First-principles data

Crystal	Symmetry	System	Method	Remark	Volume [Å^3/atom]
Ti2Nb	No. 63	-	OFR2	-	17.3
BeCdZn2S4	No. 160	-	SevenNet-0 (machine-learned potential)	-	20.1
VRuIrGa	No. 216	pressure: 1.5 GPa	HSE06	-	13.4
ordered Sc0.25In0.5Al0.25N	No. 38	pressure: 15 GPa	PET-OMat-S (machine-learned potential)	-	13.0
MgAl2Se4	No. 111	-	PBEsol	-	24.8
ordered In0.6Al0.4Sb0.4As0.6	No. 160	+2% axial strain in the [1-100] direction	r2SCAN0+SOC	-	28.5
Au3Cu5	No. 65	pressure: 3 GPa	BEEF-vdW	-	14.4
ScZrP2	No. 141	-	r2SCAN+SOC	-	18.6
CoV	No. 221	-	r2SCAN	-	12.1
InSbSTe2	No. 12	-	HSE06+D3(BJ)	-	27.2
V4Co4SiGe3	P-43m	at 16 GPa	PBEsol	-	12.4
ScGaAlN3	No. 107	-1.6% axial strain in the [001] direction	PBEsol	-	9.7
ordered CuGa0.5Al0.5O2	No. 187	-	vdW-DF-cx	-	10.5
Zr2TiSiO8	No. 21	-	PET-OMAD-S (machine-learned potential)	-	12.0
ordered SnS0.25Se0.25Te0.5	No. 166	pressure: 6 GPa	r2SCAN	-	26.2
MgCaO2	No. 59	-	PBEsol	-	11.5
Ba2RuRhGe2	P-4m2	-	HSE06	doubtful: it relaxed to a cell whose proportions differ from the given one's by over 8%	29.2
BaSr2Sb2	No. 164	-	PBEsol	-	39.0
GaAl2BAs4	No. 6	-	LDA	-	19.9
ZrV2N3	No. 129	-	PET-OMat-S (machine-learned potential)	-	10.2
Na2YBiO4	No. 10	-	SevenNet-l3i5 (machine-learned potential)	-	14.9
BeZn3SeTeS2	Pmm2	-	r2SCAN+D3(BJ)	-	20.6
NaAgF6	R-3m	at 1.5 GPa	AM05	-	12.7
Ca4GaSb	No. 123	-	r2SCAN	-	33.7